1. orthorhombic CaO4Re (Pbcn, #60): r2SCAN meta-GGA net moment 0.2 μB per atom
2. monoclinic B2CaS4 (P21/c, #14): r2SCAN meta-GGA mean Bader charge (Ca) 1.57 e, mean Bader charge (B) 1.65 e, mean Bader charge (S) -1.22 e
3. orthorhombic BaInSnSr (Amm2, #38): r2SCAN meta-GGA energy of formation -0.7 eV per atom
4. cubic CHoRh3 (Pm-3m, #221): r2SCAN meta-GGA mean Bader basin volume (Ho) 13.9 Å³, mean Bader basin volume (Rh) 16.4 Å³, mean Bader basin volume (C) 7.6 Å³
5. tetragonal Ga2InZr (P4/mmm, #123): r2SCAN meta-GGA mean Bader basin volume (Zr) 15.9 Å³, mean Bader basin volume (In) 21.1 Å³, mean Bader basin volume (Ga) 19.3 Å³
6. monoclinic La4PdS7 (C2/m, #12): r2SCAN meta-GGA permittivity at 633 nm (ε1) 7.5, permittivity at 633 nm (ε2) 1.9
7. Sr2Zn2Al (Immm): r2SCAN meta-GGA volume 26 Å³ per atom
8. GaSeCl (Pmn21): r2SCAN+rVV10 electron mass (along a) 0.22 m_e, electron mass (along c) 0.48 m_e, electron mass (along b) 0.58 m_e
9. monoclinic AgSc5 (Cm, #8): r2SCAN meta-GGA volume 23 Å³ per atom
10. Cs2Sc2ZrS6 (C2/m): r2SCAN+rVV10 electron mass (along b) 0.54 m_e, electron mass (at 7° from the normal to the bc plane) 0.75 m_e, electron mass (at 7° from c) 1.5 m_e
11. Mn2Pt6B (Fm-3m): r2SCAN meta-GGA site moments (Mn) 4.33 μB, site moments (Pt) 0.16 μB
12. cubic Al2NNb3 (P4132, #213): r2SCAN meta-GGA interband ε2 (0.5 eV) 99, interband ε2 (0.75 eV) 50, interband ε2 (1 eV) 41, interband ε2 (1.25 eV) 30, interband ε2 (1.5 eV) 26, interband ε2 (2 eV) 24